| Formula | Space group | Case | Theory | Result |
|---|---|---|---|---|
| normal spinel MgAl₂O₄ | - | - | r²SCAN | max. principal κ_L (300 K, BTE, r2SCAN) 35.84 W m-1 K-1 |
| Pt₃Se₂ | No. 155 | - | r²SCAN | net magnetic moment μ 0.00 μB/atom |
| La₇Rh₅ | No. 8 | - | isotropic Eliashberg theory in PBEsol | isotropic Migdal–Eliashberg critical temperature 1.5 K |
| CaF2-type NiSi₂ | - | - | r²SCAN | E_p,mid/E_p,max of the three principal plasma energies 1; flat-surface absorptance averaged over the solar spectrum 47 %; T_vis (daylight, 10 nm thick film) 26.2 %; plasmonic FOM (−Re ε/Im ε) at 555 nm 0.00; power reflection coefficient at 555 nm 45 %; reflectivity difference ΔR between polarisations at λ = 555 nm 0 points |
| ordered CuIn₀.₅Ga₀.₅S₂ | No. 121 | - | perturbation theory (r²SCAN) | optical dielectric constant (AMSET input) 7.9 |
| MnInAlS₄ | No. 82 | - | HSE06 | calculated E_g^dir 3.27 eV; calculated energy gap including spin-orbit interaction 3.27 eV |
| Cr2Mn3Ga | P-3m1 | - | r²SCAN | K_0 87 GPa |
| BaIr₂B₂ | No. 139 | - | r²SCAN | G 67 GPa; modulus of elasticity 167 GPa |
| Cs₂AgNdBr₆(331) | No. 225 | - | r²SCAN+rVV10 | E_surf 0.29 J/m² |
| CaAgZn | Pnma | (210) surface | r²SCAN | WF 3.16 eV |
| La₂W₃O₁₂ | No. 15 | - | Boltzmann equation in the hybrid HSE06 | κ_C/(κ_P + κ_C) at room temperature (phonon BTE, HSE06) 18.12 %; max/min LTC anisotropy at room temperature (DFT-HSE06 + BTE) 1.23; HSE06 lattice thermal conductivity along the least conductive direction at room temperature 1.70 W m-1 K-1; mean relative phonon linewidth at room temperature (BTE, HSE06) 2.60 %; HSE06-BTE ⟨κ_l⟩ at room temperature 1.83 W m-1 K-1 |
| TlBi2Te | P4/mmm | - | r²SCAN+rVV10 | net magnetic moment μ 0.00 μB/atom |
| monoclinic ZrO₂ | - | - | HSE06 | κ_ph at room temperature along the most thermally conductive direction, from the BTE at the HSE06 level 10.76 W m-1 K-1 |
| Li₂Cu₃ | No. 2 | - | r²SCAN, from the optical spectrum | ħω_p (Drude) 5.84 eV |
| Hg₂ZnS₃ | No. 36 | - | HSE06 | calculated E_g^dir 1.26 eV; crystallographic density D_x 6.57 g/cm³; formation energy ΔE_cp relative to the most competing phases 6 meV/atom |
| Sr₂Ga₃Sn | No. 156 | - | r²SCAN | G 36 GPa; modulus of elasticity 85 GPa |